DFT results

Q: What does PET-OMAD-S (machine-learned potential) give for a substitutional antimony impurity at the magnesium site (site 3 of 3) in CdMg₅Te₆ [C2, #5] (1 in 15)?
A: The energy of substitution is 1.74 eV.

Q: What does LDA give for neutral molybdenum on the silicon site in Cr3Si-type trimolybdenum silicide (32-atom cell)?
A: The electronic density of states near the Fermi level (within about 0.4 eV) is 0.582 states/eV per atom.